First-principles data

Calculations on RuPt2Ag (P4/mmm) with r²SCAN yield a ΔE_f of 0.0 eV/atom.